Crystal & Space group & Case & Method & Remark & Result \\
\hline
MoGeSi & Cmcm & (001) surface, 4.6 Å film & PBE & - & average nearest-neighbor distance ⟨d$_{NN}$⟩ 2.553 Å; slab thickness d between the centres of the outermost atoms 2.713 Å; shortest interatomic distance 2.505 Å \\
MnFe$_{2}$(010) surface & Cmmm & 4.0 Å slab & PBE & doubtful & average nearest-neighbor distance ⟨d$_{NN}$⟩ 2.358 Å; slab thickness d between the centres of the outermost atoms 2.077 Å; shortest interatomic distance 2.191 Å \\
GeTiO$_{3}$ & R$\bar{3}$ & isolated sheet, number of layers: 2 & r²SCAN+rVV10 & doubtful: the cells may differ in a second way, such as a distortion that only some of them made, so their differences needn't come from the stated change & average nearest-neighbor distance ⟨d$_{NN}$⟩ 1.924 Å; mean spacing of neighbouring layers 6.481 Å \\
cesium tetrabromoaluminate (CsAlBr$_{4}$) & Pnma & (001) facet, 10.3 Å slab & PBE & - & average nearest-neighbor distance ⟨d$_{NN}$⟩ 2.582 Å; slab thickness d between the centres of the outermost atoms 9.145 Å; shortest interatomic distance 2.302 Å \\
PtAu(10$\bar{1}$0) surface & R$\bar{3}$m & 4.9 Å slab & PBEsol & - & average nearest-neighbor distance ⟨d$_{NN}$⟩ 2.659 Å; slab thickness d between the centres of the outermost atoms 3.228 Å; shortest interatomic distance 2.624 Å \\
L10 NiAu(110) surface & - & 6.3 Å slab & PBE & - & average nearest-neighbor distance ⟨d$_{NN}$⟩ 2.623 Å; slab thickness d between the centres of the outermost atoms 4.216 Å; shortest interatomic distance 2.580 Å \\
LaNiSi2 & Cmcm & (001) surface, 6.2 Å film & PBE & - & average nearest-neighbor distance ⟨d$_{NN}$⟩ 2.536 Å; slab thickness d between the centres of the outermost atoms 4.278 Å; shortest interatomic distance 2.298 Å \\
HfTe2 & P-3m1 & sheet, 3 layers & PBE+D3(BJ) & - & average nearest-neighbor distance ⟨d$_{NN}$⟩ 2.872 Å; vertical height h between the lowest and highest atoms 16.81 Å; mean spacing of neighbouring layers 6.600 Å \\
InGaN$_{2}$(11$\bar{2}$0) surface & R3m & 6.7 Å slab & PBEsol & - & average nearest-neighbor distance ⟨d$_{NN}$⟩ 1.943 Å; slab thickness d between the centres of the outermost atoms 5.408 Å; shortest interatomic distance 1.858 Å \\
rock-salt ScS & Fm-3m & (001) surface, 7.7 Å film & PBEsol & - & average nearest-neighbor distance ⟨d$_{NN}$⟩ 2.491 Å; slab thickness d between the centres of the outermost atoms 5.482 Å; shortest interatomic distance 2.393 Å \\
hexagonal FeTe & P63/mmc & (10-10) surface, 14.3 Å film & PBE & - & average nearest-neighbor distance ⟨d$_{NN}$⟩ 2.574 Å; slab thickness d between the centres of the outermost atoms 13.18 Å; shortest interatomic distance 2.400 Å \\
FeTaSe$_{4}$ & Cm & isolated sheet, number of layers: 4 & PBE+D3(BJ) & doubtful & average nearest-neighbor distance ⟨d$_{NN}$⟩ 2.442 Å; vertical height h between the lowest and highest atoms 22.13 Å; mean spacing of neighbouring layers 6.251 Å \\
PdNiGe$_{2}$(100) surface & Pmn2$_{1}$ & 7.0 Å slab & PBEsol & - & average nearest-neighbor distance ⟨d$_{NN}$⟩ 2.366 Å; slab thickness d between the centres of the outermost atoms 5.234 Å; shortest interatomic distance 2.290 Å \\
RbTlSnF$_{6}$(11$\bar{2}$0) surface & P3m1 & 12.4 Å slab & PBE & - & average nearest-neighbor distance ⟨d$_{NN}$⟩ 2.183 Å; slab thickness d between the centres of the outermost atoms 11.85 Å; shortest interatomic distance 1.959 Å \\
CoPtNi(100) surface & P4/nmm & 5.3 Å slab & PBEsol & - & average nearest-neighbor distance ⟨d$_{NN}$⟩ 2.422 Å; slab thickness d between the centres of the outermost atoms 4.867 Å; shortest interatomic distance 2.326 Å \\
silicon dicarbide (SiC$_{2}$) & P$\bar{3}$m1 & (11$\bar{2}$0) facet, 4.4 Å slab & PBEsol & - & average nearest-neighbor distance ⟨d$_{NN}$⟩ 1.570 Å; slab thickness d between the centres of the outermost atoms 3.097 Å; shortest interatomic distance 1.412 Å \\
MnP-type chromium monophosphide(100) surface & - & 7.9 Å slab & PBEsol & doubtful & average nearest-neighbor distance ⟨d$_{NN}$⟩ 2.284 Å; slab thickness d between the centres of the outermost atoms 7.002 Å; shortest interatomic distance 2.244 Å \\
MgAg$_{2}$(001) surface & Cmcm & 9.5 Å slab & PBEsol & - & average nearest-neighbor distance ⟨d$_{NN}$⟩ 2.823 Å; slab thickness d between the centres of the outermost atoms 7.370 Å; shortest interatomic distance 2.816 Å \\
In$_{2}$SbBi & P4mm & isolated sheet, number of layers: 4 & PBE+D3(BJ) & - & average nearest-neighbor distance ⟨d$_{NN}$⟩ 3.029 Å; vertical height h between the lowest and highest atoms 18.41 Å; mean spacing of neighbouring layers 4.914 Å \\
m-zirconium dioxide(010) surface & - & 7.8 Å slab & PBEsol & - & average nearest-neighbor distance ⟨d$_{NN}$⟩ 2.018 Å; slab thickness d between the centres of the outermost atoms 6.816 Å; shortest interatomic distance 1.923 Å \\
Ta2Ga3 & P4/m & (100) surface, 16.0 Å film & PBE & - & average nearest-neighbor distance ⟨d$_{NN}$⟩ 2.702 Å; slab thickness d between the centres of the outermost atoms 15.14 Å; shortest interatomic distance 2.655 Å \\
rutile VO2 & P42/mnm & (001) surface, 4.3 Å film & PBE & - & average nearest-neighbor distance ⟨d$_{NN}$⟩ 1.809 Å; slab thickness d between the centres of the outermost atoms 2.756 Å; shortest interatomic distance 1.797 Å \\
InGaPAs & R3m & (11-20) surface, 10.4 Å film & PBE & - & average nearest-neighbor distance ⟨d$_{NN}$⟩ 2.443 Å; slab thickness d between the centres of the outermost atoms 8.825 Å; shortest interatomic distance 2.341 Å \\
W$_{3}$S$_{5}$Te & Cm & isolated sheet, 1L & PBE+D3(BJ) & - & average nearest-neighbor distance ⟨d$_{NN}$⟩ 2.441 Å; vertical height h between the lowest and highest atoms 3.587 Å; a 3.218 Å; b-axis length 16.61 Å \\